1. LaLuS2 (space group R3m): r2SCAN meta-GGA density 6.900 g/cm³, mean distance to the nearest neighbour 2.744 Å, lattice constant a 3.885 Å, lattice constant c 20.87 Å, mean distance from the Lu site to its 6 nearest neighbours 2.704 Å
2. palladium phosphide (Pd2P) (space group Fm-3m, #225): PET-OMat-S (machine-learned potential) volume 16 Å³/atom